First-principles data

isolated slab with 8 metal-atom layers built from bulk P42/nmc HfO2 in the (112) orientation, clean surfaces, biaxial strain ε = -1.5%, indices of the 3.6 × 3.6 × 5.2 Å bulk cell
functional: one-shot HSE06 on r²SCAN+rVV10 orbitals and geometries
remark: not checked against measurements; it may have no barrier to the lower form; only metastable; the k-mesh can miss a band edge
electron affinity (EA) based on the bulk conduction band edge, averaged over the top and bottom surfaces: 1.68 eV

a free-standing (001) film of 6 cation layers cut from antipolar orthorhombic (Pbca) ZrO2, indexed on a 10.1 × 5.3 × 5.1 Å cell, in-plane lattice relaxed, with areas as cut, bare
functional: one-shot HSE06 on r²SCAN+rVV10 orbitals and geometries
remark: not checked against measurements; the k-mesh can miss a band edge
electron affinity (EA) based on the bulk conduction band edge, averaged over the top and bottom surfaces: 2.37 eV

a free-standing (100) film of 6 cation layers cut from monoclinic (P21/c) Hf0.5Zr0.5O2, Hf and Zr in alternate planes, with 1 × (O added as a peroxide) on each face per 27 Å² cell
functional: HSE06 on r²SCAN+rVV10 geometries
remark: not checked against measurements; the k-mesh can miss a band edge
χ (from bulk CBM, face with higher E_vac): 4.35 eV
bulk-referenced electron affinity (lower-vacuum-level side): 3.35 eV

free-standing TiO2(001) thin film (rutile, P42/mnm, 5 cation layers), zero adsorbate coverage
functional: r²SCAN+rVV10
remark: not checked against measurements; the k-mesh can miss a band edge
electron affinity (EA) based on the bulk conduction band edge, averaged over the top and bottom surfaces: 3.45 eV